Computed values

GaN in P6_3mc, nickel on the gallium site at the undissociated basal-plane screw dislocation, Burgers vector 1/3⟨11-20⟩, line along ⟨11-20⟩, core structure: shuffle set, in the middle of a six-membered ring, one defect per 12.7 Å of line
functional: HSE06 on r2SCAN geometries
remark: not checked against measurements
most stable charge state (at the core, Fermi level at mid-gap): -1 e
most stable charge state (in the bulk, Fermi level at mid-gap): 0.00 e
transition level above the bulk valence band (+2/0, at the core): 0.83 eV
transition level above the bulk valence band (0/-1, at the core): 1.08 eV
transition level above the bulk valence band (0/-1, in the bulk): 1.67 eV